DFT results

With PBE0-D3(BJ)//ωB97X-D3(BJ), we obtain for the gas-phase ion-pair formation e⁻ + GaMe2(CH2SiMe3) → GaMe2⁺ + CH2SiMe3⁻ + e⁻ (remark: not checked against measurements) a thermochemical onset at 0 K of 8.39 eV. Calculations on the gas-phase dissociative ionization e⁻ + Ni(CO)(N2) → Ni(N2)⁺ + CO + 2 e⁻ with B2GP-PLYP-D3(BJ)//ωB97X-D3(BJ) (remark: not checked against measurements) yield a thermochemical onset at 0 K of 10.58 eV. Calculations on the electron-induced heterolytic cleavage RhOBr2 → RhBr2⁺ + O⁻ in the gas phase with PBE0-D3(BJ)//ωB97X-D3(BJ) (remark: not checked against measurements; a ground state's spin is unsure) yield a thermochemical onset at 0 K of 11.64 eV. Calculations on F-atom loss on electron ionization of gaseous CF3CHF (products: C2HF3⁺ + F + 2 e⁻) (parent molecule: 1,2,2,2-tetrafluoroethyl radical) with B2GP-PLYP-D3(BJ)//ωB97X-D3(BJ) (remark: not checked against measurements) yield a thermochemical onset at 0 K of 12.76 eV. Calculations on dissociative electron attachment to gas-phase ZrCl(OH) yielding Zr(OH)⁻ + Cl with CCSD(T)//ωB97X-D3(BJ) (remark: not checked against measurements; a ground state's spin is unsure) yield a thermochemical onset at 0 K of 4.60 eV. With PBE0-D3(BJ)//ωB97X-D3(BJ), we obtain for the gas-phase dissociative ionization e⁻ + Ta(O)Me3 → Ta(O)Me2 + CH3⁺ + 2 e⁻ (remark: not checked against measurements) a thermochemical onset at 0 K of 13.42 eV. With ωB97M-V//ωB97X-D3(BJ), we obtain for the gas-phase dissociative ionization e⁻ + LaMe2(OH) → LaMe2 + OH⁺ + 2 e⁻ (remark: not checked against measurements) a thermochemical onset at 0 K of 18.38 eV. With B2GP-PLYP-D3(BJ)//ωB97X-D3(BJ), we obtain for the gas-phase dissociative ionization e⁻ + Ge(OH)(acac) → Ge(OH) + acac⁺ (rearranged) + 2 e⁻ (acac: acetylacetonato) (remark: not checked against measurements) a thermochemical onset at 0 K of 12.52 eV.